Calculations on AgInS2O8 (C2/m) with HSE06 (remark: doubtful) yield a hole conductivity effective mass (directional harmonic mean) of 3.813 m_e.

Calculations on K2NiTe2 (C2/m) with HSE06 yield a hole conductivity effective mass (directional harmonic mean) of 0.469 m_e.

With r2SCAN, we obtain for BiSc<sub>3</sub>S<sub>6</sub> (P2<sub>1</sub>/m, No. 11) a hole conductivity effective mass (directional harmonic mean) of 0.762 m_e.

Calculations on CrNa<sub>3</sub>SiCO<sub>7</sub> (P2<sub>1</sub>/m, No. 11) with BEEF-vdW (remark: doubtful) yield a hole conductivity effective mass (directional harmonic mean) of 5.195 m_e.

Calculations on BaBi2F12 (P-1) with HSE06+D3(BJ) (remark: doubtful) yield a hole conductivity effective mass (directional harmonic mean) of 5.801 m_e.

Calculations on ZnHgMg<sub>2</sub>Se<sub>4</sub> (I-42m, No. 121) with PBEsol yield a hole conductivity effective mass (directional harmonic mean) of 0.277 m_e, a Hill shear modulus of 17.22 GPa, a VRH-averaged elastic modulus E of 46.57 GPa, an elastic constant C<sub>11</sub> of 66.84 GPa, an elastic constant C<sub>12</sub> of 46.81 GPa and an elastic constant C<sub>13</sub> of 45.22 GPa.

With HSE03+SOC, we obtain for Cu<sub>2</sub>B<sub>2</sub>S<sub>2</sub>TeSe (C2, No. 5) a hole conductivity effective mass (directional harmonic mean) of 0.362 m_e, a Hill shear modulus of 49.45 GPa, a VRH-averaged elastic modulus E of 125.7 GPa, a highest Γ-point phonon frequency of the simulation cell of 649.3 cm^-1, a mixing energy relative to CuBSSe and CuBSTe in the I212121 structure of 8.938 meV per atom and a Poisson's ratio (Voigt–Reuss–Hill average) of 0.271.

Calculations on GaAl<sub>4</sub>N<sub>3</sub>As<sub>2</sub> (P1, No. 1) with r2SCAN (remark: doubtful) yield a hole conductivity effective mass (directional harmonic mean) of 1.478 m_e.

Calculations on BaTlSb (P63mc) with PBEsol yield a hole conductivity effective mass (directional harmonic mean) of 0.422 m_e, a Hill shear modulus of 16.37 GPa, a VRH-averaged elastic modulus E of 41.68 GPa, an elastic constant C<sub>11</sub> of 45.84 GPa and an elastic constant C<sub>12</sub> of 18.26 GPa.

With mBEEF, we obtain for PtSeO<sub>3</sub> (P2<sub>1</sub>/m, No. 11) a hole conductivity effective mass (directional harmonic mean) of 2.274 m_e.

With WC, we obtain for Ga5PAs4 (I-4m2) a hole conductivity effective mass (directional harmonic mean) of 0.093 m_e.

With SOGGA11, we obtain for GaInSrO<sub>4</sub> (Imma, No. 74) a hole conductivity effective mass (directional harmonic mean) of 2.662 m_e and a mixing energy relative to SrIn<sub>2</sub>O<sub>4</sub> and SrGa<sub>2</sub>O<sub>4</sub> in the Fd-3m structure of 12.68 meV per atom.

With PBEsol, we obtain for SrTe3 (P-421m) a hole conductivity effective mass (directional harmonic mean) of 0.681 m_e, a Hill shear modulus of 21.42 GPa, a VRH-averaged elastic modulus E of 53.69 GPa, an elastic constant C<sub>11</sub> of 53.57 GPa and an elastic constant C<sub>12</sub> of 32.35 GPa.

Calculations on HfKO<sub>3</sub> (C2/m, No. 12) with TASK (remark: doubtful) yield a hole conductivity effective mass (directional harmonic mean) of 4.037 m_e.

With MGGAC, we obtain for RhIn<sub>3</sub>Na<sub>4</sub>Se<sub>8</sub> (R-3m, No. 166) (remark: doubtful) a hole conductivity effective mass (directional harmonic mean) of 0.981 m_e.

Calculations on InGeTe<sub>3</sub> (R-3, No. 148) with HSE06+D3 (remark: doubtful) yield a hole conductivity effective mass (directional harmonic mean) of 0.577 m_e.

Calculations on SnC<sub>7</sub> (P-43m, No. 215) with PBEsol yield a hole conductivity effective mass (directional harmonic mean) of 0.371 m_e, a Hill shear modulus of 204.4 GPa, a VRH-averaged elastic modulus E of 494.3 GPa, a highest Γ-point phonon frequency of the simulation cell of 1166 cm^-1, an enthalpy of mixing ΔH<sub>mix</sub> with respect to pure Fd-3m tin and Fd-3m carbon of 1306 meV per atom and a Poisson's ratio (Voigt–Reuss–Hill average) of 0.209.

With PBEsol, we obtain for PbCs<sub>2</sub>Ge<sub>2</sub>Te<sub>4</sub> (C2/m, No. 12) a hole conductivity effective mass (directional harmonic mean) of 0.557 m_e.

With r2SCAN, we obtain for Co2MoSi3 (R3m) a hole conductivity effective mass (directional harmonic mean) of 0.898 m_e.

Calculations on Sr<sub>12</sub>SiGe<sub>3</sub>O<sub>4</sub> (Pm, No. 6) with r2SCAN yield a hole conductivity effective mass (directional harmonic mean) of 0.198 m_e and a mixing energy relative to Sr<sub>3</sub>SiO and Sr<sub>3</sub>GeO in the Pnma structure of 0.013 meV per atom.

With r2SCAN, we obtain for AuYSrSe<sub>3</sub> (P2<sub>1</sub>/m, No. 11) a hole conductivity effective mass (directional harmonic mean) of 0.466 m_e.

With r2SCAN, we obtain for Pb2Sb2O4ICl (Amm2) a hole conductivity effective mass (directional harmonic mean) of 2.244 m_e, a Hill shear modulus of 21.63 GPa, a VRH-averaged elastic modulus E of 55.21 GPa, a mixing energy relative to PbSbO<sub>2</sub>I and PbSbO<sub>2</sub>Cl in the Cmcm structure of 15.81 meV per atom, a Poisson's ratio (Voigt–Reuss–Hill average) of 0.277 and a longitudinal sound speed in the polycrystalline material of 3.160 km/s.

With LDA, we obtain for a two-dimensional (2D) nanosheet of GaAgP<sub>2</sub>S<sub>6</sub> (C2, No. 5) (thickness of 2 layers) (remark: doubtful) a hole conductivity effective mass (directional harmonic mean) of 0.734 m_e.

With LAK, we obtain for CsLu2Br7 (Cmmm) (remark: doubtful) a hole conductivity effective mass (directional harmonic mean) of 1.960 m_e.